First-principles data

When CaPtGa2O5 [P1] is calculated with r2SCAN, the net spin moment is 0.00 Bohr magnetons per atom.